Computed values

Crystal, Symmetry, Functional, Result
MnNi12Cu3, "P4/mmm, No. 123", r²SCAN + SOC, "orbital moments (spins along c, Mn) 0.013 μB; orbital moments (spins along a, Mn) 0.015 μB"
NiRh4Pd, "P4/mmm, No. 123", r²SCAN + SOC, "orbital moments (spins along c, Pd) 0.031 μB; orbital moments (spins along [110], Pd) 0.020 μB"
YGaIrO6, "P-31c, No. 163", r²SCAN + SOC, "orbital moments (spins along [0.41 0 1], Ir) -0.024 μB; orbital moments (spins along [0.41 0 1], O) 0.011 μB; orbital moments (spins along [1 0 −0.11], Ir) -0.005 μB; orbital moments (spins along [1 0 −0.11], O) 0.011 μB"
VRuPt2, "Pmmn, No. 59", r²SCAN + SOC, "orbital moments (spins along c, Ru) 0.034 μB; orbital moments (spins along c, Pt) 0.044 μB; orbital moments (spins along b, Ru) 0.055 μB; orbital moments (spins along b, Pt) 0.031 μB"
MnCoSi, "P-62m, No. 189", r²SCAN + SOC, "orbital moments (spins along c, Mn) 0.020 μB; orbital moments (spins along c, Co) 0.038 μB; orbital moments (spins along a, Mn) 0.019 μB"
GdCuW2O8, "P-1, No. 2", r²SCAN + SOC, "orbital moments (spins along [1 −0.58 0.44], Gd) 0.016 μB; orbital moments (spins along [1 0.70 −0.79], Gd) 0.014 μB"
Sc2MnIn, P4/mmm, r²SCAN + SOC, "orbital moments (spins along c, Mn) 0.010 μB; orbital moments (spins along a, Mn) 0.011 μB; orbital moments (spins along a, In) -0.004 μB"
Fe6Pd12Zn, "R-3, No. 148", r²SCAN + SOC, "orbital moments (spins along c, Fe) 0.052 μB; orbital moments (spins along a, Fe) 0.062 μB"
ordered Zr0.8Ti0.2Fe, "P4/mmm, No. 123", r²SCAN + SOC, "orbital moments (spins along c, Ti) -0.022 μB; orbital moments (spins along a, Ti) -0.028 μB"
Zr2Co2Ir2ZnIn, "P-4m2, No. 115", r²SCAN + SOC, "orbital moments (spins along c, Co) 0.045 μB; orbital moments (spins along c, Ir) 0.032 μB; orbital moments (spins along a, Co) 0.050 μB; orbital moments (spins along a, Ir) 0.025 μB"
MnNi2Pt8, "C2/m, No. 12", r²SCAN + SOC, "orbital moments (spins along [−0.24 0 1], Mn) 0.032 μB; orbital moments (spins along [−0.24 0 1], Ni) 0.025 μB; orbital moments (spins along b, Mn) 0.035 μB; orbital moments (spins along b, Ni) 0.018 μB"
Ca3Fe2Ge4, "C2/m, No. 12", r²SCAN + SOC, "orbital moments (spins along [1 0 −0.39], Fe) 0.065 μB; orbital moments (spins along [0.40 0 1], Fe) 0.073 μB"
Zr2MnPt3Si4, P-4m2, r²SCAN + SOC, "orbital moments (spins along c, Zr) -0.004 μB; orbital moments (spins along c, Mn) 0.026 μB"
Fe2PdPt4Cu, "P4mm, No. 99", r²SCAN + SOC, "orbital moments (spins along c, Pd) 0.018 μB; orbital moments (spins along a, Pd) -0.001 μB; orbital moments (spins along a, Cu) -0.010 μB"
MnFeRuSi, "F-43m, No. 216", r²SCAN + SOC, "orbital moments (spins along [1 −1 1], Mn) 0.022 μB; orbital moments (spins along [1 −1 1], Fe) 0.017 μB; orbital moments (spins along [110], Mn) 0.022 μB; orbital moments (spins along [110], Fe) 0.024 μB"
Ti3MnCo2, "P4/mmm, No. 123", r²SCAN + SOC, "orbital moments (spins along a, Co) 0.040 μB"
VFePdPt, I-4m2, r²SCAN + SOC, "orbital moments (spins along c, V) 0.001 μB; orbital moments (spins along c, Fe) 0.067 μB; orbital moments (spins along c, Pd) 0.010 μB; orbital moments (spins along c, Pt) 0.088 μB; orbital moments (spins along a, Fe) 0.065 μB"
YV2Fe10, "Immm, No. 71", r²SCAN + SOC, "orbital moments (spins along c, Y) -0.006 μB; orbital moments (spins along a, Y) -0.004 μB"
ZrCo2Ni4, I4/mmm, r²SCAN + SOC, "orbital moments (spins along c, Zr) -0.008 μB; orbital moments (spins along a, Zr) -0.009 μB"
Ni2PdPt, "Pmmm, No. 47", r²SCAN + SOC, "orbital moments (spins along c, Ni) 0.041 μB; orbital moments (spins along c, Pt) 0.119 μB; orbital moments (spins along a, Ni) 0.044 μB; orbital moments (spins along a, Pd) 0.010 μB"
La2Mn3IrSi4, P-4m2, r²SCAN + SOC, "orbital moments (spins along c, Ir) -0.032 μB; orbital moments (spins along a, Ir) -0.003 μB"
CsAgMnCl4, P21/m, r²SCAN + SOC, "orbital moments (spins along b, Mn) 0.005 μB; orbital moments (spins along [1 0 0.02], Mn) 0.005 μB"
MoCrNi2, P4/mmm, r²SCAN + SOC, "orbital moments (spins along c, Mo) -0.010 μB; orbital moments (spins along a, Mo) -0.001 μB; orbital moments (spins along a, Cr) -0.004 μB"
FePd8Zn2, "Immm, No. 71", r²SCAN + SOC, "orbital moments (spins along a, Fe) 0.066 μB; orbital moments (spins along c, Fe) 0.062 μB"
Fe14ZnSi, P4/mmm, r²SCAN + SOC, "orbital moments (spins along c, Zn) -0.002 μB; orbital moments (spins along c, Si) -0.002 μB; orbital moments (spins along a, Zn) -0.002 μB; orbital moments (spins along a, Si) -0.002 μB"
TaCoPd2, "Amm2, No. 38", r²SCAN + SOC, "orbital moments (spins along [0 1 −0.12], Co) 0.084 μB"
Mn2RuSi, "F-43m, No. 216", r²SCAN + SOC, "orbital moments (spins along [110], Ru) 0.007 μB"
KV(SO4)2, "C2/m, No. 12", r²SCAN + SOC, "orbital moments (spins along [0.27 −0.07 1], V) -0.037 μB; orbital moments (spins along [−0.02 1 0.03], V) -0.037 μB"
VFePd4, "Pmmm, No. 47", r²SCAN + SOC, "orbital moments (spins along b, Fe) 0.063 μB; orbital moments (spins along c, Fe) 0.064 μB"
LiGdS2, "R-3m, No. 166", r²SCAN + SOC, "orbital moments (spins along c, Gd) 0.018 μB; orbital moments (spins along a, Gd) 0.017 μB"
Y2MnCoSi2, P-4m2, r²SCAN + SOC, "orbital moments (spins along c, Y) -0.006 μB; orbital moments (spins along c, Mn) 0.011 μB; orbital moments (spins along a, Y) -0.005 μB; orbital moments (spins along a, Mn) 0.019 μB"
Fe3Ir, Pmmn, r²SCAN + SOC, "orbital moments (spins along b, Ir) 0.000 μB; orbital moments (spins along a, Ir) 0.006 μB"